According to TASK, tungsten on the indium site near the interface of a-Al₂O₃ on a-In₃GaZn₂O₈ (d_int = 6.5 Å (in a-In₃GaZn₂O₈, from interface #1)) (remark: one site in one model; the glass itself may hold the carrier; the same calculation in HSE06 missed its lab check) has a transition level above valence band of amorphous In3GaZn2O8 (+3/+2) of 1.77 eV.
According to r2SCAN meta-GGA, near-interfacial O_i defect in an a-HfO₂/a-In₃GaZn₂O₈ stack (1.8 Å into the amorphous In3GaZn2O8 from interface 1, bonded to 1 Hf + 1 In + 1 O at charge +2, bonded to 2 Hf + 1 Zn at charge -2) (remark: one site in one model; a metastable level in HSE06; the glass itself may hold the carrier; its depth differs with its charge; the same calculation in HSE06 missed its lab check) has a transition level above valence band of amorphous In3GaZn2O8 (0/-1) of 0.81 eV and a transition level above valence band of amorphous In3GaZn2O8 (-1/-2) of 0.44 eV.